According to scalar-relativistic Hartree-Fock, an isolated pair of neutral Y and Ta atoms (lowest electronic state found, spin-unrestricted) (remark: unlike r2SCAN's) has a net number of unpaired spins (0.9 Å apart) of 0.00, a net number of unpaired spins (1.4 Å apart) of 2, a net number of unpaired spins (1.5 Å apart) of 2, a net number of unpaired spins (1.6 Å apart) of 2, a net number of unpaired spins (1.8 Å apart) of 2 and a net number of unpaired spins (2 Å apart) of 6.
At the scalar-relativistic Hartree-Fock level, an isolated pair of neutral Co and Pd atoms (lowest electronic state found, spin-unrestricted) (remark: unlike r2SCAN's) shows a net number of unpaired spins (0.5 Å apart) of 3.
At the scalar-relativistic Hartree-Fock level, an isolated pair of neutral F and Co atoms (lowest electronic state found, spin-unrestricted) (remark: unlike r2SCAN's) shows a net number of unpaired spins (0.35 Å apart) of 0.00, a net number of unpaired spins (1.3 Å apart) of 4, a net number of unpaired spins (1.4 Å apart) of 4 and a net number of unpaired spins (1.5 Å apart) of 4.
According to scalar-relativistic r²SCAN, an isolated pair of neutral In and Lu atoms (lowest electronic state found, spin-unrestricted) has a net number of unpaired spins (1.5 Å apart) of 2, a net number of unpaired spins (1.6 Å apart) of 2, a net number of unpaired spins (1.8 Å apart) of 2, a net number of unpaired spins (2 Å apart) of 2, a net number of unpaired spins (2.2 Å apart) of 2 and a net number of unpaired spins (2.4 Å apart) of 2.